First-principles data

1. gallium nitride, substitutional cobalt on the gallium site, charge 0, spin 2, about Cs symmetry, nucleus: Co with 4 N at 1.94 to 1.96 Å, part of the defect and with the most spin: r2SCAN on HSE06 geometries (remark: not checked against measurements) e²Qq/h (⁵⁹Co) 180 MHz
2. free pair of neutral arsenic and antimony atoms, lowest electronic state found, relative to the separate atoms: scalar-relativistic LDA (remark: not checked against measurements) interaction potential at an internuclear distance of 0.3 Å 10049.8 eV, interaction potential at an internuclear distance of 0.35 Å 6791.0 eV, interaction potential at an internuclear distance of 0.4 Å 4798.2 eV, interaction potential at an internuclear distance of 0.45 Å 3379.4 eV, interaction potential at an internuclear distance of 0.5 Å 2426.9 eV, interaction potential at an internuclear distance of 0.6 Å 1358.6 eV
3. SrPtIn2 (Cmcm), r2SCAN structure, axes a < c < b: LAK G/A (ballistic) across (111) 0.403 ×10¹⁵ S/m²
4. Ir(111), with a quarter layer of O in fcc hollows (2×2), reacted AlMeCl2 (split into AlCl2 (on Ir and O) and CH3 (on O)), coverage 0.98 per nm²: r2SCAN on r2SCAN+rVV10 geometries (remark: other products may be lower) work function (WF) of the surface with the adsorbed species 5.72 eV